Computed values

r2SCAN+rVV10 predicts that CoOs(NH3)6(SCN)6 (P-1) has a N 2p orbital occupancy per atom of 3.9, an occupied N 2p band center relative to the valence band maximum of -5.64 eV, a H 1s orbital occupancy per atom of 0.4, an occupied H 1s band center relative to the valence band maximum of -8.07 eV, a S 3p orbital occupancy per atom of 4.2 and an occupied S 3p band center relative to the valence band maximum of -3.72 eV. r2SCAN+rVV10 gives Ce2Rb2Te5 (No. 64) a Rb 4p orbital occupancy per atom of 6.0, an occupied Rb 4p band center relative to the valence band maximum of -11.36 eV, a Ce 5d orbital occupancy per atom of 2.2, a Ce 4f orbital occupancy per atom of 1.1, an occupied Ce 4f band center relative to the valence band maximum of -0.77 eV and a Te 5s orbital occupancy per atom of 1.7. r2SCAN meta-GGA gives Y2PdGa6 (Fm-3m) a Ga 4p orbital occupancy per atom of 2.1 and a normalized first moment of the occupied Ga 4p projected density of states about EF of -3.70 eV. r2SCAN meta-GGA gives ZnRhSnS4 (Imma) a Zn 3d orbital occupancy per atom of 10, a normalized first moment of the occupied Zn 3d projected density of states about EF of -8.14 eV, a Rh 4d orbital occupancy per atom of 7.9, a normalized first moment of the occupied Rh 4d projected density of states about EF of -3.30 eV, a Sn 5s orbital occupancy per atom of 1.3 and a normalized first moment of the occupied Sn 5s projected density of states about EF of -8.86 eV. r2SCAN meta-GGA gives KMnO8Tc2 (No. 164) a K 3p orbital occupancy per atom of 6.0, a normalized first moment of the occupied K 3p projected density of states about EF of -14.13 eV, a Mn 3d orbital occupancy per atom of 5.1, a normalized first moment of the occupied Mn 3d projected density of states about EF of -2.85 eV, a Tc 4d orbital occupancy per atom of 4.3 and a normalized first moment of the occupied Tc 4d projected density of states about EF of -7.30 eV. r2SCAN+rVV10 gives KHg(CN)2Cl·H2O (No. 62) an O 2p orbital occupancy per atom of 5.0, an occupied O 2p band center relative to the valence band maximum of -3.95 eV, a N 2p orbital occupancy per atom of 3.6, an occupied N 2p band center relative to the valence band maximum of -3.33 eV, a H 1s orbital occupancy per atom of 0.4 and an occupied H 1s band center relative to the valence band maximum of -7.03 eV. r2SCAN meta-GGA predicts that Ag2AlMg3 (No. 227) has an Ag 4d orbital occupancy per atom of 9.8, a normalized first moment of the occupied Ag 4d projected density of states about EF of -5.90 eV, an Al 3p orbital occupancy per atom of 3.3 and a normalized first moment of the occupied Al 3p projected density of states about EF of -3.24 eV. r2SCAN+rVV10 predicts that BaBiPd3 (No. 74) has a Bi 6p orbital occupancy per atom of 3.7 and a normalized first moment of the occupied Bi 6p projected density of states about EF of -3.19 eV. r2SCAN+rVV10 gives CrP2S6 (No. 146) a Cr 3d orbital occupancy per atom of 4.7, a normalized first moment of the occupied Cr 3d projected density of states about EF of -2.10 eV, a P 3p orbital occupancy per atom of 2.9, a S 3p orbital occupancy per atom of 4.4 and a normalized first moment of the occupied S 3p projected density of states about EF of -2.61 eV. r2SCAN meta-GGA predicts that Al8Ge3Sr14 (No. 148) has an Al 3p orbital occupancy per atom of 2.9, an occupied Al 3p band center relative to the valence band maximum of -1.44 eV, a Ge 4s orbital occupancy per atom of 1.7, an occupied Ge 4s band center relative to the valence band maximum of -7.05 eV, a Ge 4p orbital occupancy per atom of 4.4 and an occupied Ge 4p band center relative to the valence band maximum of -0.73 eV. r2SCAN meta-GGA predicts that AlGd3O6 (No. 36) has an O 2p orbital occupancy per atom of 5.0 and an occupied O 2p band center relative to the valence band maximum of -1.88 eV. r2SCAN meta-GGA predicts that Au5Pd4Pt (No. 2) has a Pd 4d orbital occupancy per atom of 9.4, a normalized first moment of the occupied Pd 4d projected density of states about EF of -2.09 eV, a Pt 5d orbital occupancy per atom of 9.1, a normalized first moment of the occupied Pt 5d projected density of states about EF of -2.48 eV, an Au 5d orbital occupancy per atom of 9.7 and a normalized first moment of the occupied Au 5d projected density of states about EF of -4.02 eV. r2SCAN meta-GGA gives CoS2V (No. 62) a Co 3d orbital occupancy per atom of 7.7, a normalized first moment of the occupied Co 3d projected density of states about EF of -2.33 eV, a V 3d orbital occupancy per atom of 3.8, a normalized first moment of the occupied V 3d projected density of states about EF of -2.23 eV, a S 3p orbital occupancy per atom of 4.6 and a normalized first moment of the occupied S 3p projected density of states about EF of -4.59 eV. r2SCAN meta-GGA gives AgAl3Au2CaY2 (No. 38) an Y 4d orbital occupancy per atom of 2.1, a normalized first moment of the occupied Y 4d projected density of states about EF of -2.37 eV, an Ag 4d orbital occupancy per atom of 9.7, a normalized first moment of the occupied Ag 4d projected density of states about EF of -5.77 eV, an Au 5d orbital occupancy per atom of 9.6 and a normalized first moment of the occupied Au 5d projected density of states about EF of -5.23 eV. r2SCAN+rVV10 predicts that As2Au2Cs3K (No. 6) has an As 4s orbital occupancy per atom of 1.8, an occupied As 4s band center relative to the valence band maximum of -10.06 eV, an As 4p orbital occupancy per atom of 4.4 and an occupied As 4p band center relative to the valence band maximum of -1.66 eV. r2SCAN+rVV10 predicts that CdCl2F2In2 (No. 12) has a Cd 4d orbital occupancy per atom of 10, an occupied Cd 4d band center relative to the valence band maximum of -7.83 eV, an In 5s orbital occupancy per atom of 1.7, an occupied In 5s band center relative to the valence band maximum of -1.86 eV, an In 5p orbital occupancy per atom of 0.7 and an occupied In 5p band center relative to the valence band maximum of -3.14 eV. r2SCAN meta-GGA gives AsNiSe (No. 29) a Se 4p orbital occupancy per atom of 4.4 and a normalized first moment of the occupied Se 4p projected density of states about EF of -4.35 eV. r2SCAN+U+rVV10 gives Cs3VCl6 (P21/c) a Cs 5p orbital occupancy per atom of 6.0, an occupied Cs 5p band center relative to the valence band maximum of -6.99 eV, a V 3d orbital occupancy per atom of 3.3, an occupied V 3d band center relative to the valence band maximum of -1.75 eV, a Cl 3p orbital occupancy per atom of 5.6 and an occupied Cl 3p band center relative to the valence band maximum of -2.02 eV. r2SCAN+U gives ZrVF6 (Fm-3m) a Zr 4d orbital occupancy per atom of 1.5, an occupied Zr 4d band center relative to the valence band maximum of -7.45 eV, a V 3d orbital occupancy per atom of 3.3, an occupied V 3d band center relative to the valence band maximum of -0.75 eV, a F 2p orbital occupancy per atom of 5.6 and an occupied F 2p band center relative to the valence band maximum of -6.49 eV. r2SCAN meta-GGA predicts that Cd2Na3O6Ru (No. 12) has a Cd 4d orbital occupancy per atom of 9.9, an occupied Cd 4d band center relative to the valence band maximum of -6.81 eV, a Ru 4d orbital occupancy per atom of 5.5, an occupied Ru 4d band center relative to the valence band maximum of -3.88 eV, an O 2p orbital occupancy per atom of 5.1 and an occupied O 2p band center relative to the valence band maximum of -2.34 eV. r2SCAN meta-GGA gives MgAg2In2 (Pmmn) an Ag 4d orbital occupancy per atom of 9.8, a normalized first moment of the occupied Ag 4d projected density of states about EF of -5.55 eV, an In 5s orbital occupancy per atom of 1.3, a normalized first moment of the occupied In 5s projected density of states about EF of -5.69 eV, an In 5p orbital occupancy per atom of 2.5 and a normalized first moment of the occupied In 5p projected density of states about EF of -2.91 eV. r2SCAN meta-GGA gives Ti2Rh9Pd (P4/mmm) a Ti 3d orbital occupancy per atom of 2.7, a normalized first moment of the occupied Ti 3d projected density of states about EF of -2.46 eV, a Rh 4d orbital occupancy per atom of 8.2, a normalized first moment of the occupied Rh 4d projected density of states about EF of -2.82 eV, a Pd 4d orbital occupancy per atom of 9.2 and a normalized first moment of the occupied Pd 4d projected density of states about EF of -3.28 eV. r2SCAN meta-GGA predicts that PdSn2Y (No. 129) has a Sn 5p orbital occupancy per atom of 2.8 and a normalized first moment of the occupied Sn 5p projected density of states about EF of -3.16 eV. r2SCAN meta-GGA gives Bi3HfNbO9 (No. 4) a Nb 4d orbital occupancy per atom of 2.5, an occupied Nb 4d band center relative to the valence band maximum of -3.78 eV, an O 2p orbital occupancy per atom of 4.9 and an occupied O 2p band center relative to the valence band maximum of -2.37 eV.